## orthorhombic LaSi3N5 [P212121, No. 19]
r2SCAN + SOC results
spin splitting of the valence band: 0.00 meV
conduction-band spin splitting: 0.00 meV

## orthorhombic GePSe [Pnna, No. 52]
r2SCAN + SOC results
spin splitting of the valence band: 0.00 meV
valence-band spin-splitting coefficient α: 0.00 eV Å
conduction-band spin splitting: 0.00 meV
conduction-band spin-splitting constant α: 0.00 eV Å

## P2Te2O9 [Cc]
r2SCAN + SOC results
spin splitting of the valence band: 0.00 meV
conduction-band spin splitting: 30 meV

## Na4Sn3S8 [C2/c]
r2SCAN + SOC results
spin splitting of the valence band: 0.00 meV
valence-band spin-splitting coefficient α: 0.00 eV Å
conduction-band spin splitting: 0.00 meV
conduction-band spin-splitting constant α: 0.00 eV Å

## tetragonal Cs5P2I [I4/mcm, No. 140]
r2SCAN + SOC results
spin splitting of the valence band: 0.00 meV
valence-band spin-splitting coefficient α: 0.00 eV Å
conduction-band spin splitting: 0.00 meV
conduction-band spin-splitting constant α: 0.00 eV Å

## rhombohedral RbK2Rh3F12 [R-3m, No. 166]
r2SCAN + SOC results
spin splitting of the valence band: 0.00 meV
valence-band spin-splitting coefficient α: 0.00 eV Å
conduction-band spin splitting: 0.00 meV
conduction-band spin-splitting constant α: 0.00 eV Å

## orthorhombic Na2NiSe2 [Cmc21, No. 36]
r2SCAN + SOC results
spin splitting of the valence band: 0.00 meV
conduction-band spin splitting: 2 meV

## RbNa(SH)2 [I4/m]
r2SCAN + SOC results
spin splitting of the valence band: 0.00 meV
valence-band spin-splitting coefficient α: 0.00 eV Å
conduction-band spin splitting: 0.00 meV
conduction-band spin-splitting constant α: 0.00 eV Å

## trigonal Y2ScN3 [P-3m1, No. 164]
r2SCAN + SOC results
spin splitting of the valence band: 0.00 meV
valence-band spin-splitting coefficient α: 0.00 eV Å
conduction-band spin splitting: 0.00 meV
conduction-band spin-splitting constant α: 0.00 eV Å

## trigonal ordered BaCd0.5Zn0.5OSe [P3m1, No. 156]
r2SCAN + SOC results
spin splitting of the valence band: 0.00 meV
conduction-band spin splitting: 0.00 meV
conduction-band spin-splitting constant α: 0.17 eV Å

## NaGaNb(PO4)3 [R3c]
r2SCAN + SOC results
spin splitting of the valence band: 0.00 meV
conduction-band spin splitting: 0.00 meV

## monoclinic RbNaScF5 [C2/c, No. 15]
r2SCAN + SOC results
spin splitting of the valence band: 0.00 meV
valence-band spin-splitting coefficient α: 0.00 eV Å
conduction-band spin splitting: 0.00 meV
conduction-band spin-splitting constant α: 0.00 eV Å

## C12H12B2F4N4O [P21]
r2SCAN + SOC results
spin splitting of the valence band: 0.00 meV
conduction-band spin splitting: 0.00 meV

## monoclinic Na2SrZn2S4 [C2/m, No. 12]
r2SCAN + SOC results
spin splitting of the valence band: 0.00 meV
valence-band spin-splitting coefficient α: 0.00 eV Å
conduction-band spin splitting: 0.00 meV
conduction-band spin-splitting constant α: 0.00 eV Å

## monoclinic BaCuScSe3 [P21/m, No. 11]
r2SCAN + SOC results
spin splitting of the valence band: 0.00 meV
valence-band spin-splitting coefficient α: 0.00 eV Å
conduction-band spin splitting: 0.00 meV
conduction-band spin-splitting constant α: 0.00 eV Å

## C12H18Cl4N4Zn [P-1]
r2SCAN + SOC results
spin splitting of the valence band: 0.00 meV
valence-band spin-splitting coefficient α: 0.00 eV Å
conduction-band spin splitting: 0.00 meV
conduction-band spin-splitting constant α: 0.00 eV Å